First-principles data

fluorinated α-Al2O3(0001), with 15.3 F per nm², reaction AlI2* + F* → Al vacancy + AlFI2(g) at a top Al atom (originally bonded to 3 O and 3 F), 1.37 nm² cell by r²SCAN+rVV10 (remark: not checked against measurements) -> desorption energy of the volatile etch product 1.58 eV
α-AlF3(01-12) with one added AlF3 unit, reaction Al(HCOO)2* + F* → AlF(HCOO)2(g) at the added Al atom (originally bonded to 5 F), 1.92 nm² cell by HSE06-D3(BJ)//r²SCAN+rVV10 (remark: not checked against measurements) -> desorption energy of the volatile etch product 4.05 eV
F-terminated wurtzite ZnO(10-10) with 11.9 F/nm², reaction Zn(NMe2)2* → Zn vacancy + Zn(NMe2)2(g) at a top Zn atom (originally bonded to 4 F and 1 O), 1.34 nm² supercell by HSE06-D3(BJ)//r²SCAN+rVV10 (remark: not checked against measurements; the last uptake includes an O atom's return to its site; the surface is metastable, as it has a lower form) -> desorption energy of the volatile etch product 3.50 eV
(100)-oriented HfF4 surface, reaction HfI3* + F* → Hf vacancy + HfFI3(g) at a top Hf atom (originally bonded to 6 F), 1.52 nm² supercell by RPBE//r²SCAN+rVV10 (remark: not checked against measurements) -> desorption energy of the volatile etch product -0.99 eV
fluorinated m-HfO2(-111), F areal density 18.3 × 10¹⁴ cm⁻², reaction Hf(CH3COO)2* + 2 F* → Hf vacancy + HfF2(CH3COO)2(g) at a top Hf atom (originally bonded to already come out onto the surface, 6.3 Å from its site, and has 6 F), rebuilt surface structure, A_cell = 1.31 nm² by RPBE//r²SCAN+rVV10 (remark: not checked against measurements; crowded by its periodic images; the surface has many rebuilt forms, and lower ones may exist; the surface is metastable, as it has a lower form) -> desorption energy of the volatile etch product 0.22 eV
LaCl3(10-10), reaction La(acac)* + 2 Cl* → La vacancy + LaCl2(acac)(g) at a top La atom (originally bonded to 8 Cl), 1.96 nm² cell by rev-vdW-DF2//r²SCAN+rVV10 (remark: not checked against measurements) -> desorption energy of the volatile etch product 4.13 eV
HfF4(100) with an extra HfF4 formula unit, reaction Hf(TMEDA)* + 4 F* → HfF4(TMEDA)(g) (TMEDA = tetramethylethylenediamine) at the added Hf atom (originally bonded to 6 F), 1.52 nm² supercell by RPBE//r²SCAN+rVV10 (remark: not checked against measurements) -> desorption energy of the volatile etch product -0.60 eV
β-ZrF4(100) slab, reaction Zr(CO)* + 4 F* → Zr vacancy + ZrF4(CO)(g) at a top Zr atom (originally bonded to 6 F), 1.54 nm² supercell by ωB97M-V//r²SCAN+rVV10 (remark: not checked against measurements) -> desorption energy of the volatile etch product 3.63 eV
a-AlOF, reaction Al(Me2amd)2* + F* → Al vacancy + AlF(Me2amd)2(g) (Me2amd = N,N'-dimethylacetamidinate) at a top Al atom (originally bonded to 4 F and 2 O), rebuilt surface structure, A_cell = 1.39 nm² by ωB97M-V//r²SCAN+rVV10 (remark: not checked against measurements; a state may be metastable; one site of one small amorphous model) -> desorption energy of the volatile etch product 4.79 eV
AgCl(100), reaction Ag(CF3COO)* → Ag vacancy + Ag(CF3COO)(g) at a top Ag atom (originally bonded to 4 Cl), 1.81 nm² cell by rev-vdW-DF2//r²SCAN+rVV10 (remark: not checked against measurements; the whole slab distorted, so it may not be the real surface) -> desorption energy of the volatile etch product 2.32 eV
(110)-oriented ZnF2 surface, reaction Zn(CO)2* + 2 F* → Zn vacancy + ZnF2(CO)2(g) at a top Zn atom (originally bonded to 5 F), 1.65 nm² supercell by rev-vdW-DF2//r²SCAN+rVV10 (remark: not checked against measurements; a state may be metastable) -> desorption energy of the volatile etch product 2.52 eV
(010) surface of fluorinated β-Ga2O3, 11.6 F atoms/nm², reaction Ga(CH3COO)* + 2 F* → Ga vacancy + GaF2(CH3COO)(g) at a top Ga atom (originally bonded to 3 F and 2 O), 1.37 nm² supercell by RPBE//r²SCAN+rVV10 (remark: not checked against measurements; the surface is metastable, as it has a lower form) -> desorption energy of the volatile etch product 2.39 eV
(10-14)-oriented NiCl2 surface, reaction Ni(N2H4)* + 2 Cl* → Ni vacancy + NiCl2(N2H4)(g) at a top Ni atom (originally bonded to 5 Cl), 1.44 nm² supercell by ωB97M-V//r²SCAN+rVV10 (remark: not checked against measurements) -> desorption energy of the volatile etch product 3.50 eV
bare bixbyite In2O3(111), reaction InCl3(CO)* + 3 H* (on O) → In vacancy holding 3 H + InCl3(CO)(g) at a top In atom (originally bonded to 5 O), 1.78 nm² cell by HSE06-D3(BJ)//r²SCAN+rVV10 (remark: not checked against measurements; a state may be metastable; the last uptake includes an O atom's return to its site) -> desorption energy of the volatile etch product 2.61 eV
rutile SnO2(110) fluorinated to a coverage of 9.3 F atoms/nm², reaction Sn(HCOO)* + 3 F* → Sn vacancy + SnF3(HCOO)(g) at a top Sn atom (originally bonded to 5 O and 1 F), 1.29 nm² supercell by r²SCAN+rVV10 (remark: not checked against measurements; a state may be metastable; sensitive to the slab's thickness) -> desorption energy of the volatile etch product 5.62 eV
fluorinated m-HfO2(-111), F areal density 18.3 × 10¹⁴ cm⁻², reaction HfCl3* + F* → Hf vacancy + HfFCl3(g) at a top Hf atom (originally bonded to already come out onto the surface, 6.3 Å from its site, and has 6 F), rebuilt surface structure, A_cell = 1.31 nm² by rev-vdW-DF2//r²SCAN+rVV10 (remark: not checked against measurements; the surface has many rebuilt forms, and lower ones may exist; the surface is metastable, as it has a lower form) -> desorption energy of the volatile etch product 2.10 eV